Formula  Space group  Method  Number of electrons in occupied 2p states per N atom  Occupied N 2p band centre relative to the VBM [eV]  Number of electrons in occupied 1s states per H atom  Occupied H 1s band centre relative to the VBM [eV]  Number of electrons in occupied 3p states per Al atom  Occupied Al 3p band centre relative to the VBM [eV]
C10H24AlN3  No. 2  r²SCAN+rVV10  3.4  -4.47  0.7  -5.38  1.1  -2.45